Formula & Case & Functional & Remark & Result \\
\hline
AlCl3 adsorbed on amorphous SiO2 with 4.1 Si-CH3 per nm² & coverage 0.69 per nm², intact & r2SCAN+rVV10 & not checked against measurements; one small patch, and a learned potential made the glass & adsorption energy (against half a free Al2Cl6 molecule) -0.61 eV \\
AlMe3 adsorbed on bare monoclinic HfO2(-111) & coverage 0.76 per nm², intact & rev-vdW-DF2//r2SCAN+rVV10 & not checked against measurements & adsorption energy (against half a free Al2Me6 molecule) -1.54 eV \\
one HF molecule on free-standing monolayer h-BN with a triangular nine-atom hole (six B and three N) whose 9 rim atoms each carry one H & - & HSE06-D3(BJ) on r2SCAN+rVV10 geometries & r2SCAN+rVV10 missed its lab check on the few such cases measured & adsorption energy (in its physisorption well on the way in, negative if bound) -0.490 eV; energy relative to the free gas (in its well within the opening) -0.49 eV; adsorption energy (in its physisorption well on the way out, negative if bound) -0.390 eV \\
AlMe2Cl adsorbed on hydroxylated α-Al2O3(1-102), with 4.1 terminal OH and 4.1 bridging OH per nm² & coverage 0.82 per nm², intact & rev-vdW-DF2//r2SCAN+rVV10 & not checked against measurements & adsorption energy (against half a free [AlMe2Cl]2 molecule) -1.44 eV \\
one Ar atom on free-standing monolayer h-BN with a divacancy & - & r2SCAN+rVV10 & r2SCAN+rVV10 missed its lab check on the few such cases measured & adsorption energy (in its physisorption well, negative if bound) -0.102 eV \\
AlCl3 on hydroxylated wurtzite-phase ZnO(0001) carrying 5.6 μ-OH groups per nm² & coverage 0.92 per nm², intact & HSE06-D3//r2SCAN+rVV10 & not checked against measurements; partly dissociated, with a bond stretched by over 18%; the slab has an unscreened polarization field; at best metastable, as a reacted form is lower in r2SCAN+rVV10; a bond of the surface opens & adsorption energy (against half a free Al2Cl6 molecule) -3.45 eV \\
atomic B on the Al-terminated θ-CuAl2(001) surface & 1.4 B atoms/nm², most stable site & r2SCAN+rVV10 on rescaled rev-vdW-DF2 geometries & the same calculation in rev-vdW-DF2 missed its lab check on pure metals & adsorption energy (B taken from gaseous BH3 minus 3/2 H2, negative if exothermic) -0.10 eV \\
AlMe3 adsorbed on AlN(0001), with OH on three in four of the top Al atoms and H2O on the rest & coverage 1.00 per nm², intact & r2SCAN+rVV10 & not checked against measurements; the slab has an unscreened polarization field; the surface is metastable, as it has a lower form & adsorption energy (against half a free Al2Me6 molecule) -0.82 eV \\
AlMe2Cl adsorbed on bare tetragonal SrTiO3(001), SrO-ended & coverage 0.83 per nm², intact & r2SCAN+rVV10 & not checked against measurements; the real surface's reconstruction is left out & adsorption energy (against half a free [AlMe2Cl]2 molecule) -2.95 eV \\
one NH3 molecule on free-standing graphene with a six-atom hole (one ring) whose 6 rim atoms each carry one H & - & RPBE-D3(0) on r2SCAN+rVV10 geometries & r2SCAN+rVV10 missed its lab check on the few such cases measured & adsorption energy (in its physisorption well, negative if bound) -0.380 eV \\
AlCl3 on fluorinated rutile TiO2(110) (5.2 terminal F and 5.2 bridging F per nm²) & coverage 0.87 per nm², intact & r2SCAN+rVV10 & not checked against measurements; the gap nearly closes, so it's sensitive to the cell and method; depends on the slab's thickness; the surface is metastable, as it has a lower form & adsorption energy (against half a free Al2Cl6 molecule) -0.41 eV \\
AlCl3 on unpassivated GaN(10-10) & coverage 1.01 per nm², intact & r2SCAN+rVV10 & not checked against measurements; at best metastable, as a reacted form is lower in r2SCAN+rVV10 & adsorption energy (against half a free Al2Cl6 molecule) -2.74 eV \\
AlMe3 adsorbed on a free monolayer of MoS2 & coverage 0.72 per nm², intact & r2SCAN+rVV10 & not checked against measurements & adsorption energy (against half a free Al2Me6 molecule) 0.02 eV \\
clean Si(001)-2x1 & reaction As4(g) → As4* (adsorption of a growth species), 2.36 nm² cell & r2SCAN+rVV10 & not checked against measurements & adsorption energy (negative if bound) -1.32 eV \\
AlCl3 on unpassivated MgO(100) & coverage 0.71 per nm², intact & rev-vdW-DF2//r2SCAN+rVV10 & not checked against measurements & adsorption energy (against half a free Al2Cl6 molecule) -1.91 eV \\
surface-bound F atom on the Si-terminated TaSi2(10-12) slab & 1.0 F atoms/nm², most stable site & rev-vdW-DF2 & this method missed its lab check on pure metals & adsorption energy (F taken from gaseous HF minus ½ H2, negative if exothermic) -1.20 eV \\